DFT results

gas-phase reaction e + CaF → F⁺ + Ca + 2e / B2GP-PLYP-D3(BJ)//ωB97X-D3(BJ) (remark: not checked against measurements) / thermochemical threshold at 0 K 22.77 eV
formation of the NbBr₃⁺/Br⁻ ion pair in electron collisions with free NbBr₄ molecules / PBE0-D3(BJ)//ωB97X-D3(BJ) (remark: not checked against measurements) / thermochemical threshold at 0 K 8.01 eV
gas-phase dissociative ionization e⁻ + GaMe2(NMe2) → GaMe(NMe2)⁺ + CH3 + 2 e⁻ / PBE0-D3(BJ)//ωB97X-D3(BJ) (remark: not checked against measurements) / thermochemical threshold at 0 K 9.28 eV
formation of the SO⁺/H⁻ ion pair in electron collisions with free S(O)H molecules / CCSD(T)//ωB97X-D3(BJ) (remark: not checked against measurements) / thermochemical threshold at 0 K 11.99 eV